PBE with spin-orbit coupling, by independent particles and with the shift to HSE06's gap, where absorption reaches 1 per μm gives KSiBO4 (P31c, no. 159) (gap: HSE06, wavelength: 193, thickness: 500) a photon energy at which absorption reaches 1 per μm with spin-orbit coupling of 8.86 eV.